DFT results

BiSe2 [C2/m], free-standing 2D crystal, number of layers: 3 | rVV10 | E_vac − E_VBM: 5.0 eV
Co3Si [I4/mmm], (100)-oriented surface, 5.3 Å thick film | HSE06 (remark: doubtful: it includes the strain energy of another functional's geometry) | surface energy σ: 1.0 J m⁻²
Hf5Ti3Zn2 [Amm2] | r²SCAN | average distance from Hf to its 12 nearest neighbors: 3.028 Å
half-Heusler GdNiBi, neutral Ni self-interstitial, 24-atom cell, μi = μi(pure element) | PBEsol | energy of formation: 1.3 eV
hexagonal InGaO3, Be-on-In substitution, 1 of 6 replaced | r²SCAN | substitution energy: 2.0 eV
RuPt2 [I4/mmm], (001)-oriented surface, 5.8 Å thick film | optB88-vdW | E_vac − EF: 5.4 eV
PdAu6 [P4/mmm] | PBEsol | near-Fermi-level density of states (DOS, window half-width ≈ 0.4 eV): 0.292 states/eV per atom
Mg4La2RhAg [Amm2], neutral missing La atom (17-fold site), 32-atom cell, μi = μi(pure element) | SevenNet-0 (machine-learned potential) | energy of formation: 2.2 eV
V15Mn [Cmmm], W-on-vanadium substitution (site 1 of 7), 1 of 30 replaced | HSE06 (remark: doubtful: it relaxed to a cell whose proportions differ from the given one's by over 8%) | near-Fermi-level density of states (DOS, window half-width ≈ 0.4 eV): 0.975 states/eV per atom
TaNb [R-3m] | optB88-vdW | atomic volume: 19 Å^3/atom
Hg3ZnSe2Te2 [Pm], neutral missing Hg atom (site 2 of 3), 32-atom cell, μi = μi(pure element) | LDA | energy of formation: 0.8 eV
La2Pt4CuSi3 [C222], Zn substituting for Pt (site 1 of 3), 1 in 12 | HSE06 | near-Fermi-level density of states (DOS, window half-width ≈ 0.4 eV): 0.347 states/eV per atom
Sc4AsSbBi2 [P2/m], Sn-on-Sb substitution, 1 of 4 replaced | r²SCAN | near-Fermi-level density of states (DOS, window half-width ≈ 0.4 eV): 0.215 states/eV per atom
BaIrO4 [C2/c] | MACE-MPA-0 (machine-learned potential) (remark: doubtful: it relaxed to a cell whose proportions differ from the given one's by over 8%) | atomic volume: 18 Å^3/atom
ZrNi2Si2 [I4/mmm], Zn-on-Ni substitution, 1 of 10 replaced | MACE-MPA-0 (machine-learned potential) | substitution energy: 1.2 eV
SrLaAu3 [Cmcm] | PBEsol | near-Fermi-level density of states (DOS, window half-width ≈ 0.2 eV): 0.524 states/eV per atom | GH: 20.74 GPa | modulus of elasticity (Hill average): 56.13 GPa | Voigt-Reuss-Hill Poisson ratio ν_VRH: 0.353 | longitudinal wave velocity of the polycrystalline aggregate: 2.950 km/s | S-wave velocity of the polycrystalline material: 1.405 km/s
PdSn5 [Fmmm], Co-on-Pd substitution, 1 of 4 replaced | LDA (remark: doubtful: it includes the strain energy of another functional's geometry) | substitution energy: 1.1 eV
Ba2CuGa3Ge4 [P-4m2] | optB86b-vdW | near-Fermi-level density of states (DOS, window half-width ≈ 0.4 eV): 0.330 states/eV per atom
ScAsTe [P4/nmm], Ge substituting for As, 1 in 8 | BEEF-vdW (remark: doubtful: it includes the strain energy of another functional's geometry) | substitution energy: 0.4 eV
Sr2AuBiO6 [C2/m], Lu-on-Sr substitution, 1 of 10 replaced | optB88-vdW (remark: doubtful: it includes the strain energy of another functional's geometry) | substitution energy: -1.6 eV
Ga4Al3Sb7 [P1], neutral missing Al atom (site 1 of 2), 28-site supercell | HSE06 | calculated maximum gap around the Fermi energy: 0.844 eV | calculated energy gap between occupied and unoccupied states: 0.000 eV
Zr4ZnIn [C2/m], (110)-oriented surface, 10.9 Å thick film | r²SCAN | surface energy σ: 1.6 J m⁻²
TiNbPd2Si2 [Pmn2_1], As-on-Si substitution (next to 2 Nb, 4 Pd and 3 Ti), with 25% arsenic | SCAN (remark: doubtful: the average over energy may be far from the value at the Fermi level itself, and can even change the other way) | near-Fermi-level density of states (DOS, window half-width ≈ 0.4 eV): 0.566 states/eV per atom
SrZnO2 [P3_121] | PBEsol | incompressibility: 101 GPa